Relaxed structures from a DFT study of the ligand transfer F* + Al(CH3)2(OCH3) → OCH3* + AlF(CH3)2, which hands OCH3 to a top Si atom (originally bonded to 3 O and 1 F) on α-cristobalite SiO2(101) with 4.9 F per nm²

They can include metastable forms and reference structures, such as a clean host or a free molecule. Learned potentials proposed many of the starting structures, and made any amorphous part.

A slab (AlC3F8H17O57Si32), relaxed in r2SCAN+rVV10 with the first 40 atoms held:
118
Lattice="12.8567 0 0 -2.0524 12.6918 0 0 0 25" pbc="T T F"
H 7.08 2.814 6
H 3.353 5.987 6
H -0.375 9.16 6
H 8.755 12.333 6
H 1.73 0.184 6.474
H 10.859 3.357 6.474
H 7.132 6.53 6.474
H 3.405 9.703 6.474
O 5.86 1.102 7.332
O 2.133 4.275 7.332
O 11.262 7.448 7.332
O 7.535 10.621 7.332
Si 6.589 2.542 7.355
Si 2.862 5.715 7.355
Si -0.866 8.888 7.355
Si 8.264 12.061 7.355
Si 2.254 0.295 7.843
O 9.267 0.518 7.774
Si 11.383 3.467 7.843
O 5.539 3.691 7.774
Si 7.656 6.64 7.843
O 1.812 6.864 7.774
Si 3.929 9.813 7.843
O 10.941 10.037 7.774
O 0 2.816 7.898
O 9.129 5.989 7.898
O 5.402 9.162 7.898
O 1.675 12.335 7.898
Si 5.232 0.017 8.345
O 2.383 1.84 8.29
Si 1.505 3.19 8.345
O 11.512 5.013 8.29
Si 10.634 6.363 8.345
O 7.785 8.186 8.29
Si 6.907 9.536 8.345
O 4.058 11.358 8.29
O 7.806 2.577 8.414
O 4.078 5.75 8.414
O 0.351 8.923 8.414
O 9.481 12.096 8.414
Si 9.101 1.719 8.846
Si 5.371 4.889 8.849
Si 1.651 8.067 8.843
Si 10.777 11.237 8.845
O 10.407 2.672 8.866
O 6.681 5.839 8.867
O 2.954 9.021 8.864
O -0.775 12.191 8.865
O 5.326 0.621 9.835
O 1.537 3.826 9.829
O 10.665 6.986 9.837
O 6.956 10.179 9.826
O 8.874 1.145 10.336
O 5.124 4.316 10.34
O 1.459 7.489 10.336
O 10.568 10.634 10.325
Si 4.775 0.466 11.34
Si 1.009 3.627 11.341
O 9.326 5.279 11.29
Si 10.079 6.71 11.314
O 5.63 8.456 11.251
Si 6.384 9.886 11.303
O 0.242 2.206 11.404
O 1.824 11.811 11.403
O 3.972 1.802 11.676
O -0.021 4.819 11.699
O 9.029 7.869 11.709
O 5.337 11.034 11.726
O 10.991 0.699 11.832
Si 9.503 1.299 11.818
Si 5.714 4.481 11.826
Si 2.037 7.725 11.827
Si -1.703 10.817 11.821
O 7.186 3.816 11.905
O -0.217 10.195 11.911
O 3.495 7.047 11.968
O 5.891 6.038 12.239
O 2.202 9.298 12.164
O -1.6 12.366 12.23
Si 12.486 1.046 12.335
O 9.581 2.849 12.271
Si 8.702 4.19 12.301
Si 5.028 7.393 12.3
Si 1.281 10.611 12.322
O 5.967 0.388 12.429
O 2.238 3.729 12.382
O 11.264 6.759 12.409
O 7.575 9.911 12.39
O 8.575 0.466 12.837
Si -0.23 5.989 12.787
O 1.011 7.013 12.846
Si 8.886 9.065 12.784
O 10.186 10.008 12.825
Si 5.216 12.223 12.809
Si 3.282 2.598 12.923
O 4.747 3.798 12.948
F 2.205 1.402 13.247
F 8.745 4.812 13.748
F 5.156 8.022 13.737
F 12.398 1.541 13.828
F 1.331 11.076 13.827
F -0.382 5.364 14.22
F 8.69 8.465 14.22
F 5.03 11.624 14.247
H 7.067 2.274 14.501
O 3.674 2.654 14.596
Al 5.074 3.865 14.799
H 3.553 5.912 15.077
C 6.676 2.892 15.315
H 3.076 0.907 15.55
H 1.903 2.248 15.61
C 4.408 5.493 15.617
C 2.955 1.981 15.659
H 7.49 3.535 15.655
H 5.164 6.278 15.687
H 6.453 2.205 16.139
H 3.389 2.322 16.597
H 4.068 5.302 16.641

A slab (AlC3F8H17O57Si32), relaxed in r2SCAN+rVV10 with the first 40 atoms held:
118
Lattice="12.8567 0 0 -2.0524 12.6918 0 0 0 25" pbc="T T F"
H 7.08 2.814 6
H 3.353 5.987 6
H -0.375 9.16 6
H 8.755 12.333 6
H 1.73 0.184 6.474
H 10.859 3.357 6.474
H 7.132 6.53 6.474
H 3.405 9.703 6.474
O 5.86 1.102 7.332
O 2.133 4.275 7.332
O 11.262 7.448 7.332
O 7.535 10.621 7.332
Si 6.589 2.542 7.355
Si 2.862 5.715 7.355
Si -0.866 8.888 7.355
Si 8.264 12.061 7.355
Si 2.254 0.295 7.843
O 9.267 0.518 7.774
Si 11.383 3.467 7.843
O 5.539 3.691 7.774
Si 7.656 6.64 7.843
O 1.812 6.864 7.774
Si 3.929 9.813 7.843
O 10.941 10.037 7.774
O 0 2.816 7.898
O 9.129 5.989 7.898
O 5.402 9.162 7.898
O 1.675 12.335 7.898
Si 5.232 0.017 8.345
O 2.383 1.84 8.29
Si 1.505 3.19 8.345
O 11.512 5.013 8.29
Si 10.634 6.363 8.345
O 7.785 8.186 8.29
Si 6.907 9.536 8.345
O 4.058 11.358 8.29
O 7.806 2.577 8.414
O 4.078 5.75 8.414
O 0.351 8.923 8.414
O 9.481 12.096 8.414
Si 9.104 1.718 8.846
Si 5.378 4.894 8.841
Si 1.65 8.065 8.845
Si 10.779 11.237 8.845
O 10.408 2.674 8.865
O 6.681 5.848 8.865
O 2.953 9.02 8.865
O -0.775 12.193 8.865
O 5.257 0.65 9.833
O 1.534 3.809 9.84
O 10.668 6.994 9.833
O 6.923 10.148 9.841
O 8.906 1.123 10.331
O 5.179 4.298 10.321
O 1.452 7.47 10.33
O 10.577 10.64 10.329
Si 4.694 0.342 11.312
O 0.222 2.098 11.314
Si 0.969 3.529 11.324
O 9.383 5.271 11.307
Si 10.112 6.712 11.321
Si 6.375 9.872 11.334
O 1.917 11.591 11.276
O 5.642 8.432 11.351
O 3.612 1.466 11.736
O -0.065 4.691 11.742
O 9.062 7.865 11.732
O 5.332 11.034 11.743
Si 9.505 1.27 11.826
Si 5.8 4.429 11.808
Si 2.059 7.614 11.823
Si -1.672 10.787 11.821
O 10.972 0.599 11.906
O 7.276 3.784 11.864
O 3.523 6.946 11.898
O -0.202 10.125 11.89
O 9.668 2.822 12.241
O 2.202 9.166 12.248
O -1.528 12.341 12.238
Si 12.482 0.98 12.311
Si 8.777 4.159 12.302
O 5.917 5.973 12.258
Si 5.03 7.311 12.338
Si 1.31 10.5 12.294
O 5.895 0.385 12.386
O 2.184 3.55 12.394
O 11.32 6.747 12.388
O 7.597 9.922 12.387
O 8.506 0.505 12.828
Si 3.501 2.711 12.754
O 4.835 3.579 12.767
Si -0.232 5.9 12.801
O 1.063 6.849 12.827
Si 8.9 9.069 12.797
O 10.202 10.012 12.831
Si 5.16 12.244 12.802
F 1.356 11.105 13.745
F 12.538 1.553 13.774
F 8.806 4.734 13.763
F 5.059 7.878 13.801
F 3.317 2.088 14.219
F -0.433 5.314 14.239
F 8.697 8.48 14.233
F 4.957 11.655 14.238
H 2.547 6.055 14.784
H 6.437 2.718 14.872
O 3.876 4.582 15.323
H 5.899 1.2 15.603
C 5.934 2.285 15.741
C 2.919 5.55 15.68
Al 4.149 3.027 16.009
H 2.054 5.118 16.2
H 3.361 6.312 16.331
H 6.585 2.463 16.602
H 1.824 2.549 16.977
C 2.853 2.357 17.297
H 2.948 1.278 17.451
H 2.966 2.824 18.28

A slab (CF7H11O57Si32), relaxed in r2SCAN+rVV10 with the first 40 atoms held:
108
Lattice="12.8567 0 0 -2.0524 12.6918 0 0 0 25" pbc="T T F"
H 7.08 2.814 6
H 3.353 5.987 6
H -0.375 9.16 6
H 8.755 12.333 6
H 1.73 0.184 6.474
H 10.859 3.357 6.474
H 7.132 6.53 6.474
H 3.405 9.703 6.474
O 5.86 1.102 7.332
O 2.133 4.275 7.332
O 11.262 7.448 7.332
O 7.535 10.621 7.332
Si 6.589 2.542 7.355
Si 2.862 5.715 7.355
Si -0.866 8.888 7.355
Si 8.264 12.061 7.355
Si 2.254 0.295 7.843
O 9.267 0.518 7.774
Si 11.383 3.467 7.843
O 5.539 3.691 7.774
Si 7.656 6.64 7.843
O 1.812 6.864 7.774
Si 3.929 9.813 7.843
O 10.941 10.037 7.774
O 0 2.816 7.898
O 9.129 5.989 7.898
O 5.402 9.162 7.898
O 1.675 12.335 7.898
Si 5.232 0.017 8.345
O 2.383 1.84 8.29
Si 1.505 3.19 8.345
O 11.512 5.013 8.29
Si 10.634 6.363 8.345
O 7.785 8.186 8.29
Si 6.907 9.536 8.345
O 4.058 11.358 8.29
O 7.806 2.577 8.414
O 4.078 5.75 8.414
O 0.351 8.923 8.414
O 9.481 12.096 8.414
Si 9.104 1.719 8.845
Si 5.375 4.89 8.848
Si 1.649 8.065 8.844
Si 10.779 11.238 8.845
O 10.407 2.675 8.865
O 6.68 5.846 8.865
O 2.953 9.02 8.866
O -0.774 12.192 8.865
O 5.266 0.643 9.832
O 1.533 3.829 9.826
O 10.664 6.99 9.835
O 6.935 10.164 9.834
O 8.912 1.127 10.333
O 5.171 4.298 10.333
O 1.446 7.473 10.33
O 10.577 10.648 10.332
Si 4.703 0.401 11.324
O 0.243 2.134 11.33
Si 0.986 3.57 11.319
O 9.335 5.304 11.322
Si 10.097 6.729 11.322
O 5.626 8.477 11.336
Si 6.377 9.907 11.325
O 1.901 11.659 11.343
O 3.673 1.576 11.702
O -0.069 4.728 11.712
O 9.066 7.902 11.722
O 5.341 11.076 11.725
Si 9.514 1.297 11.825
Si 5.763 4.456 11.83
Si 2.052 7.64 11.82
Si -1.671 10.811 11.821
O 10.988 0.646 11.913
O 7.235 3.794 11.906
O 3.518 6.974 11.902
O -0.202 10.148 11.896
O 9.649 2.855 12.231
O 5.924 6.016 12.227
O 2.202 9.196 12.224
O -1.523 12.366 12.231
Si 12.502 1.013 12.316
Si 8.743 4.18 12.311
Si 5.028 7.347 12.315
Si 1.305 10.527 12.317
O 5.922 0.437 12.383
O 2.197 3.634 12.375
O 11.303 6.758 12.396
O 7.591 9.948 12.387
O 8.528 0.528 12.838
Si 3.477 2.736 12.816
Si -0.234 5.922 12.785
O 1.057 6.88 12.833
Si 8.899 9.1 12.791
O 10.198 10.047 12.837
Si 5.172 12.278 12.79
O 4.775 3.706 12.851
F 12.556 1.57 13.788
F 8.79 4.742 13.779
F 5.069 7.897 13.788
F 1.34 11.062 13.795
O 3.222 2.031 14.229
F -0.419 5.315 14.221
F 8.695 8.503 14.225
F 4.965 11.682 14.225
H 1.854 3.28 15.184
C 2.74 2.682 15.406
H 3.518 3.319 15.832
H 2.476 1.908 16.123

A slab (AlC3F8H17O57Si32), relaxed in r2SCAN+rVV10 with the first 40 atoms held:
118
Lattice="12.8567 0 0 -2.0524 12.6918 0 0 0 25" pbc="T T F"
H 7.08 2.814 6
H 3.353 5.987 6
H -0.375 9.16 6
H 8.755 12.333 6
H 1.73 0.184 6.474
H 10.859 3.357 6.474
H 7.132 6.53 6.474
H 3.405 9.703 6.474
O 5.86 1.102 7.332
O 2.133 4.275 7.332
O 11.262 7.448 7.332
O 7.535 10.621 7.332
Si 6.589 2.542 7.355
Si 2.862 5.715 7.355
Si -0.866 8.888 7.355
Si 8.264 12.061 7.355
Si 2.254 0.295 7.843
O 9.267 0.518 7.774
Si 11.383 3.467 7.843
O 5.539 3.691 7.774
Si 7.656 6.64 7.843
O 1.812 6.864 7.774
Si 3.929 9.813 7.843
O 10.941 10.037 7.774
O 0 2.816 7.898
O 9.129 5.989 7.898
O 5.402 9.162 7.898
O 1.675 12.335 7.898
Si 5.232 0.017 8.345
O 2.383 1.84 8.29
Si 1.505 3.19 8.345
O 11.512 5.013 8.29
Si 10.634 6.363 8.345
O 7.785 8.186 8.29
Si 6.907 9.536 8.345
O 4.058 11.358 8.29
O 7.806 2.577 8.414
O 4.078 5.75 8.414
O 0.351 8.923 8.414
O 9.481 12.096 8.414
Si 9.1 1.718 8.846
Si 5.38 4.895 8.837
Si 1.65 8.065 8.845
Si 10.778 11.238 8.844
O 10.409 2.669 8.866
O 6.681 5.85 8.864
O 2.952 9.02 8.866
O -0.775 12.193 8.867
O 5.257 0.653 9.828
O 10.666 6.979 9.839
O 6.937 10.174 9.831
O 1.559 3.779 9.858
O 8.869 1.126 10.326
O 5.182 4.299 10.315
O 1.451 7.469 10.331
O 10.572 10.644 10.331
Si 4.699 0.344 11.307
O 0.2 2.081 11.306
Si 0.985 3.494 11.341
O 9.402 5.243 11.332
Si 10.124 6.685 11.331
O 5.635 8.456 11.287
Si 6.382 9.888 11.321
O 1.869 11.617 11.263
O 3.668 1.509 11.747
O -0.029 4.679 11.747
O 10.947 0.568 11.836
Si 9.48 1.251 11.817
Si 5.809 4.469 11.794
Si 2.069 7.62 11.819
O 9.074 7.835 11.75
Si -1.685 10.78 11.824
O 5.341 11.029 11.764
O 7.265 3.79 11.857
O 3.539 6.961 11.887
O -0.214 10.122 11.897
O 9.655 2.797 12.25
O 5.963 6.022 12.205
O 2.2 9.178 12.234
Si 12.436 0.962 12.28
Si 8.766 4.135 12.321
Si 5.051 7.342 12.29
Si 1.3 10.507 12.279
O -1.551 12.335 12.26
O 5.889 0.332 12.375
O 11.347 6.733 12.384
O 7.6 9.895 12.379
O 2.149 3.457 12.47
O 8.52 0.473 12.837
Si 3.549 2.724 12.802
O 4.767 3.752 12.782
Si -0.203 5.891 12.799
O 1.093 6.842 12.835
Si 8.899 9.047 12.801
O 10.197 9.998 12.835
Si 5.158 12.237 12.831
F 12.417 1.536 13.749
F 1.347 11.111 13.735
F 8.797 4.713 13.78
F 5.096 7.909 13.755
H 2.127 0.664 14.243
F -0.399 5.303 14.239
F 8.694 8.472 14.243
F 4.953 11.64 14.263
F 6.431 2.125 14.412
O 3.58 2.163 14.355
C 2.403 1.49 14.897
H 1.592 2.209 14.981
H 5.103 4.906 15.449
Al 5.218 2.33 15.571
H 2.679 1.101 15.871
C 5.012 4.152 16.236
H 2.708 12.54 16.158
C 5.029 0.754 16.711
H 4.039 4.305 16.716
H 5.766 4.395 16.99
H 5.999 0.543 17.176
H 4.317 0.865 17.534

A slab (AlC3F8H17O57Si32), relaxed in r2SCAN+rVV10 with the first 40 atoms held:
118
Lattice="12.8567 0 0 -2.0524 12.6918 0 0 0 25" pbc="T T F"
H 7.08 2.814 6
H 3.353 5.987 6
H -0.375 9.16 6
H 8.755 12.333 6
H 1.73 0.184 6.474
H 10.859 3.357 6.474
H 7.132 6.53 6.474
H 3.405 9.703 6.474
O 5.86 1.102 7.332
O 2.133 4.275 7.332
O 11.262 7.448 7.332
O 7.535 10.621 7.332
Si 6.589 2.542 7.355
Si 2.862 5.715 7.355
Si -0.866 8.888 7.355
Si 8.264 12.061 7.355
Si 2.254 0.295 7.843
O 9.267 0.518 7.774
Si 11.383 3.467 7.843
O 5.539 3.691 7.774
Si 7.656 6.64 7.843
O 1.812 6.864 7.774
Si 3.929 9.813 7.843
O 10.941 10.037 7.774
O 0 2.816 7.898
O 9.129 5.989 7.898
O 5.402 9.162 7.898
O 1.675 12.335 7.898
Si 5.232 0.017 8.345
O 2.383 1.84 8.29
Si 1.505 3.19 8.345
O 11.512 5.013 8.29
Si 10.634 6.363 8.345
O 7.785 8.186 8.29
Si 6.907 9.536 8.345
O 4.058 11.358 8.29
O 7.806 2.577 8.414
O 4.078 5.75 8.414
O 0.351 8.923 8.414
O 9.481 12.096 8.414
Si 9.1 1.718 8.847
Si 5.38 4.895 8.836
Si 1.649 8.065 8.845
Si 10.778 11.238 8.845
O 10.409 2.669 8.865
O 6.681 5.85 8.864
O 2.952 9.02 8.866
O -0.775 12.192 8.867
O 5.258 0.651 9.829
O 10.664 6.977 9.84
O 6.935 10.173 9.831
O 1.559 3.778 9.859
O 8.871 1.125 10.327
O 5.18 4.299 10.313
O 1.449 7.469 10.331
O 10.573 10.643 10.33
Si 4.696 0.332 11.304
O 0.194 2.072 11.287
Si 0.98 3.484 11.338
O 9.401 5.237 11.332
Si 10.123 6.679 11.332
O 5.639 8.444 11.28
Si 6.381 9.88 11.32
O 1.872 11.602 11.252
O 3.657 1.491 11.744
O -0.035 4.666 11.749
O 10.942 0.565 11.85
Si 9.475 1.248 11.822
Si 5.804 4.462 11.793
Si 2.067 7.613 11.819
O 9.074 7.828 11.754
Si -1.687 10.777 11.825
O 5.335 11.016 11.767
O 7.261 3.787 11.854
O 3.538 6.957 11.882
O -0.216 10.12 11.902
O 5.956 6.013 12.214
O 2.194 9.168 12.242
Si 12.435 0.962 12.277
O 9.647 2.793 12.259
Si 8.76 4.133 12.323
Si 5.05 7.337 12.288
Si 1.3 10.501 12.278
O -1.554 12.332 12.26
O 5.882 0.321 12.377
O 11.348 6.725 12.383
O 7.598 9.887 12.379
O 2.14 3.436 12.471
O 8.512 0.465 12.834
Si 3.543 2.707 12.798
O 4.759 3.737 12.77
Si -0.205 5.88 12.799
O 1.094 6.826 12.832
Si 8.897 9.042 12.802
O 10.194 9.995 12.834
Si 5.152 12.227 12.831
F 12.438 1.551 13.74
F 5.093 7.915 13.749
F 1.355 11.117 13.729
F 8.786 4.717 13.779
H 2.085 0.713 14.101
F -0.403 5.296 14.24
F 8.694 8.469 14.245
O 3.593 2.141 14.35
F 4.947 11.632 14.264
F 6.442 2.135 14.404
C 2.453 1.391 14.87
H 1.679 2.092 15.169
H 5.096 4.955 15.304
Al 5.228 2.388 15.556
H 2.811 0.815 15.716
C 5.028 4.241 16.13
H 2.891 12.606 16.277
H 4.071 4.421 16.632
C 5.067 0.876 16.783
H 5.806 4.522 16.846
H 6.003 0.797 17.346
H 4.274 0.965 17.53
